Crystal, System, Functional, Remark, Nuclear quadrupole coupling constant C_Q of ¹⁷O [MHz]
"In-Ga-Zn oxide (amorphous, 2:2:1 metal atomic ratio)", "O atom (bonded to 2 In and 1 Ga at 1.83 to 2.12 Å), defect-free, quenched sample 4", HSE06 on r²SCAN geometries, such values missed their lab check; a learned potential made the glass, 6.29